DFT results

According to DFT (r2SCAN), K4ZnFe2GeO8 (P1) has a crystal density of 3.60 g cm⁻³, an energy above the lowest-energy combination of other phases of 15 meV/atom and an energy of cohesion of 4.38 eV atom⁻¹. At the DFT (PBE) level, LaNiP (I41md) shows a crystal density of 6.59 g cm⁻³, an energy above the lowest-energy combination of other phases of 8 meV/atom, an energy of cohesion of 5.34 eV atom⁻¹ and a Fermi-level density of states of 0.57 per eV per atom. At the DFT (r2SCAN) level, LuTaO4 (I41/a) shows a crystal density of 9.80 g cm⁻³, an energy above the lowest-energy combination of other phases of 14 meV/atom and an energy of cohesion of 7.45 eV atom⁻¹. In experiments on LuTaO4 (phase not stated), the density is 9.75 g/cm³. At the r²SCAN+rVV10 level, Mg8O7(OH)2 (R-3m) shows a crystal density of 3.38 g cm⁻³, an energy above the lowest-energy combination of other phases of 9 meV/atom and an energy of cohesion of 5.08 eV atom⁻¹. According to r²SCAN+U, LiFeO2 (C2/m) has a crystal density of 4.43 g cm⁻³ and an energy above the lowest-energy combination of other phases of 23 meV/atom. Measurements on LiFeO2 (cubic, Fm-3m) find a density of 4.368 g/cm³ (single crystal). According to DFT (r2SCAN), Ac2Au2ZnSn (Pmma) has a crystal density of 10.42 g cm⁻³, an energy above the lowest-energy combination of other phases of 31 meV/atom, an energy of cohesion of 3.90 eV atom⁻¹ and a Fermi-level density of states of 0.49 per eV per atom. At the r²SCAN+rVV10 level, MgPuO2(OH)4·2H2O (C2/m) shows a crystal density of 4.08 g cm⁻³, an energy above the lowest-energy combination of other phases of 6 meV/atom and an energy of cohesion of 4.28 eV atom⁻¹. According to DFT (r2SCAN), CsSr3GeCl3 (Pm-3m) has a crystal density of 3.60 g cm⁻³, an energy above the lowest-energy combination of other phases of 69 meV/atom and an energy of cohesion of 3.55 eV atom⁻¹. According to r²SCAN+U, Fe5O4F4 (R3m) has a crystal density of 4.43 g cm⁻³ and an energy above the lowest-energy combination of other phases of 51 meV/atom. According to DFT (r2SCAN), GdRh2Al3 (P6/mmm) has a crystal density of 7.16 g cm⁻³, an energy above the lowest-energy combination of other phases of 47 meV/atom, an energy of cohesion of 5.19 eV atom⁻¹ and a Fermi-level density of states of 0.40 per eV per atom. At the DFT (r2SCAN) level, C15 Laves phase BaPd2 (Fd-3m) shows a crystal density of 9.04 g cm⁻³, an energy above the lowest-energy combination of other phases of -73 meV/atom, an energy of cohesion of 4.06 eV atom⁻¹ and a Fermi-level density of states of 0.19 per eV per atom. At the DFT (PBE) level, ErIr2Si (Pnma) shows a crystal density of 14.45 g cm⁻³, an energy above the lowest-energy combination of other phases of 116 meV/atom and a Fermi-level density of states of 0.54 per eV per atom. At the r²SCAN+rVV10 level, Hf(SeO3)2 (P21/c) shows a crystal density of 5.25 g cm⁻³ and an energy of cohesion of 5.09 eV atom⁻¹. At the r²SCAN+U level, Ni3SiO5 (P-31m) shows a crystal density of 4.42 g cm⁻³. At the DFT (r2SCAN) level, RbInS2 (I-42d) shows a crystal density of 3.60 g cm⁻³. According to r²SCAN+D3, SrZrSe3 (Pnma) has a crystal density of 5.38 g cm⁻³ and an energy above the lowest-energy combination of other phases of 0 meV/atom.